We ran transition-state theory on r2SCAN+rVV10 on GeH4 adsorbed on a-Al<sub>2</sub>O<sub>3</sub> with a surface OH coverage of 7.2 per nm² (lateral cell area: 1.11 nm²) (remark: not checked against measurements; includes a surface proton's move; one patch of a glass that a learned potential made; the slab has a lower form) and found that its molecular desorption activation energy from the local Arrhenius slope at 250 °C is 0.30 eV, its log10 of the pre-exponential factor for molecular desorption in s⁻¹ at 250 °C is 14.5, its log10 of the rate coefficient for molecular desorption in s⁻¹ at 150 °C is 10.9, its log10 of the rate coefficient for molecular desorption in s⁻¹ at 250 °C is 11.6, its log10 of the rate coefficient for molecular desorption in s⁻¹ at 350 °C is 12.1 and its log10 of the rate coefficient for molecular desorption in s⁻¹ at 450 °C is 12.4.